Simulation summary

formula; symmetry; functional; relative total energy ΔE of the chalcopyrite structure [meV per atom]
KBiS2; R-3m; r²SCAN; 208
KScO2; R-3m, No. 166; r²SCAN; 100